Calculated properties

PBE+D3(BJ) run on β-Si3N4 (space group P63/m), +2.25% biaxial strain in the (11-20) plane finished: theoretical energy gap = 3.69 eV [experiment: unstrained Si3N4 (amorphous): band gap 5.0 eV (298 K)]